Simulation summary

third intermediate in the aqueous oxidation of the Ge-Si bond of GeH(OH)2-SiH3 (a cluster model of SiGe) by H2O2, 3 further explicit waters, etchant at 1 mol/L, multistep oxidation; at this point: with the bond broken and nothing in its place
functional: ωB97M-V/SMD//B3LYP-D4
q<sub>IAO</sub>(central Ge): 0.47 e
leaving-silicon IAO charge: 0.97 e

intermediate in the aqueous cleavage of the Ge-Ge bond of GeH(GeH3)(OH)-GeH3 (a cluster model of germanium) by HF2⁻, 3 further explicit waters, etchant at 1 mol/L, direct path with no adduct; at this point: with the bond broken and a new group on the center
functional: ωB97M-V/SMD//B3LYP-D4
q<sub>IAO</sub>(central Ge): 1.08 e
leaving-germanium IAO charge: -0.40 e
WBI(Ge–F, new bond): 0.57

second intermediate in the aqueous oxidation of the Ge-Si bond of Ge(SiH3)(OH)2-SiH3 (a cluster model of SiGe) by H2O2, 6 further explicit waters, etchant at 1 mol/L, multistep oxidation; at this point: with the bond broken and nothing in its place
functional: ωB97M-V/SMD//B3LYP-D4
q<sub>IAO</sub>(central Ge): 0.41 e
leaving-silicon IAO charge: 1.00 e

third transition state in the aqueous cleavage of the Ge-Ge bond of Ge(GeH3)(OH)2-GeH3 (a cluster model of germanium) by HF with acetic acid, 3 further explicit waters, etchant at 1 mol/L, its parts already together, associative path; at this point: 2 H transfers
functional: ωB97M-V/SMD//B3LYP-D4
q<sub>IAO</sub>(central Ge): 1.40 e
leaving-germanium IAO charge: -0.27 e

the second intermediate in the aqueous oxidation of the Ge-Si bond of GeH2(SiH3)-SiH3 (a cluster model of SiGe) by H2O2 with NH3, 3 further explicit waters, etchant at 1 mol/L, its parts already together, multistep oxidation; at this point: with the bond broken and nothing in its place
functional: ωB97M-V/SMD//B3LYP-D4
q<sub>IAO</sub>(central Ge): -0.41 e
leaving-silicon IAO charge: 1.01 e

the second intermediate in the aqueous cleavage of the Ge-Si bond of Ge(SiH3)(OH)2-SiH3 (a cluster model of SiGe) by OH⁻ with N(CH3)4⁺, 3 further explicit waters, etchant at 1 mol/L, its parts already together, associative path; at this point: with the bond broken and a new group on the center
functional: ωB97M-V/SMD//B3LYP-D4
q<sub>IAO</sub>(central Ge): 1.30 e
leaving-silicon IAO charge: -0.29 e

the second transition state in the aqueous cleavage of the Ge-Ge bond of GeH(GeH3)2-GeH3 (a cluster model of germanium) by water, 3 further explicit waters, in pure water, direct path with no adduct; at this point: H transfer
functional: ωB97M-V/SMD//B3LYP-D4
q<sub>IAO</sub>(central Ge): 0.53 e
leaving-germanium IAO charge: -0.36 e

third transition state in the aqueous oxidation of the Ge-Si bond of Ge(SiH3)F2-SiH3 (a cluster model of SiGe) by HO2⁻, 3 further explicit waters, etchant at 1 mol/L, multistep oxidation; at this point: Ge-O forms and O-O breaks
functional: ωB97M-V/SMD//B3LYP-D4
q<sub>IAO</sub>(central Ge): 0.59 e
leaving-silicon IAO charge: 1.03 e
Wiberg bond index of the forming Ge–O bond: 0.19